| Compound | Space group | Case | Theory | Remark | Result |
|---|---|---|---|---|---|
| wurtzite GaN | P63mc | Be on Ga's site next to Zn on Ga's site, charge -1, spin 1/2, about C1 symmetry, nucleus: Be with 4 N at 1.80 to 1.83 Å, part of the defect, 1.81 Å from the atom with the most spin | hybrid DFT (HSE06) | - | isotropic ⁹Be hyperfine coupling a 3.96 MHz; axial ⁹Be hyperfine coupling b (A∥ = a + 2b) -0.98 MHz; quadrupole coupling eQVzz/h of ⁹Be 0.28 MHz; field-gradient asymmetry η 0.42; net spin on the atom (in its Voronoi cell) -0.004 electrons; net s spin on the atom (in its PAW sphere) -0.003 electrons |
| 4H-SiC | No. 186 | Be atom occupying a C lattice site, 4H polytype, charge +1, spin 3/2, on the quasi-cubic site of C, about C3v symmetry, nucleus: Be with 4 Si at 2.10 to 2.11 Å, part of the defect and with the most spin | PBEsol on HSE06 geometries | this charge is never the stable one | isotropic ⁹Be hyperfine coupling a -5.43 MHz; axial ⁹Be hyperfine coupling b (A∥ = a + 2b) -0.06 MHz; quadrupole coupling eQVzz/h of ⁹Be 0.02 MHz; net spin on the atom (in its Voronoi cell) 0.879 electrons |
| monoclinic Ga2O3 | - | complex formed by a Be atom occupying a Ga lattice site and a Be atom occupying a Ga lattice site, charge -1, spin 1/2, on the Ga site with 4 O at a mean 1.84 Å and the Ga site with 4 O at a mean 1.84 Å, about Cs symmetry, nucleus: Be with 4 O at 1.64 to 1.81 Å, part of the defect, 1.81 Å from the atom with the most spin, mean of 2 alike | r²SCAN on HSE06 geometries | - | isotropic ⁹Be hyperfine coupling a 3.37 MHz; axial ⁹Be hyperfine coupling b (A∥ = a + 2b) -1.11 MHz; quadrupole coupling eQVzz/h of ⁹Be 0.74 MHz; net spin on the atom (in its Voronoi cell) -0.009 electrons |
| AlN | - | complex formed by a Be atom occupying an Al lattice site and an Y atom occupying an Al lattice site, charge 0, spin 1/2, about C1 symmetry, nucleus: Be with 4 N at 1.79 to 1.83 Å, part of the defect, 1.83 Å from the atom with the most spin | hybrid DFT (HSE06) | - | isotropic ⁹Be hyperfine coupling a 4.75 MHz; axial ⁹Be hyperfine coupling b (A∥ = a + 2b) -0.83 MHz; quadrupole coupling eQVzz/h of ⁹Be 0.59 MHz; field-gradient asymmetry η 0.13; net spin on the atom (in its Voronoi cell) -0.005 electrons; net s spin on the atom (in its PAW sphere) -0.003 electrons |